Computed values

We ran r²SCAN on CaNiCuZn in R3m and found that its 450 nm reflectance is 54 %, its 550 nm reflectance is 60 %, its 633 nm reflectance is 62 % and its 650 nm reflectance is 62 %.

We ran r²SCAN on Ag3NbO4 in Pmn2_1 and found that its effective mass of holes in the a direction is 1.3 m_0, its effective mass of holes in the b direction is 4.1 m_0 and its effective mass of holes in the c direction is 12 m_0.

When Rb2KCeCl6 in P2_1/c is calculated with r2SCAN+U, the enthalpy of formation is -2.45 eV per atom.

When CuSn2Sb3 in Cc is calculated with r2SCAN+rVV10, the electric field gradient Vzz at Cu is 1.69 ×10²¹ V/m², the electric field gradient asymmetry η at the copper nucleus is 0.84, the size of the Cu NMR quadrupolar coupling CQ is 8.97 MHz and the highest pure quadrupole resonance frequency of copper is 4.98 MHz.

We ran r²SCAN on Hf4ZnPN2 in P-6m2 and found that its DOS at EF is 0.22 per eV per atom.

When Ba2Rh2GeSi in P4mm is calculated with r2SCAN+rVV10, the closest Rh–Si contact distance is 2.36 angstrom, the closest Rh–Ge contact distance is 2.46 angstrom, the closest Ba–Ge contact distance is 3.33 angstrom and the closest Ba–Si contact distance is 3.38 angstrom.

We ran r2SCAN+SOC on LiGaH4 in Cmcm and found that its valence-band spin-splitting energy is 0.00 meV, its VB spin-splitting coefficient α is 0.00 eV Å, its conduction-band spin splitting is 0.00 meV and its SOC-induced spin-splitting parameter α (conduction band) is 0.00 eV Å.

When Zr4GaC2P in P-6m2 is calculated with r²SCAN, the V/N is 16.4 Å3/atom.

We ran r2SCAN+SOC on C9H8ClN9O6 in P-1 and found that its r2SCAN+SOC band gap is 1.74 eV.

We ran r2SCAN+rVV10 on C10H10Br2Cl4CoN2 in P-1 and found that its average electron effective mass is 6.90 m_0.

When Sr2Au3Ge in Pmm2 is calculated with r²SCAN, the bulk modulus B0 is 59 GPa.

We ran HSE on Tl2Sn2Se3 in C2/m and found that its calculated band-gap energy is 0.16 eV.